Simulation summary

Ti4SSe7, sheet | DFT (PBE) | mean distance to the nearest neighbour 2.523 Å | height between the outermost atoms 3.151 Å | lattice constant a 3.524 Å | lattice constant b 12.17 Å | mean distance from the Ti site to its 6 nearest neighbours 2.547 Å
tetragonal HfV2H4 [I41/a], (001) in-plane biaxial strain of -1.5%, no out-of-plane cell relaxation | r2SCAN meta-GGA | mean distance to the nearest neighbour 1.807 Å | shortest distance from V to its first shell of neighbours 1.775 Å | longest distance from V to its first shell of neighbours 1.804 Å
TiMoS4 [P-6m2], on the lattice of WMoS4 | r²SCAN+D3(BJ) | mean distance to the nearest neighbour 2.394 Å | mean distance from the Ti site to its 6 nearest neighbours 2.388 Å
tetragonal Cu2MnGaSe4 [I-4], (001) in-plane biaxial strain of +1.6%, no out-of-plane cell relaxation | DFT (PBE) | mean distance to the nearest neighbour 2.460 Å | shortest distance from Cu to its first shell of neighbours 2.448 Å | longest distance from Cu to its first shell of neighbours 2.455 Å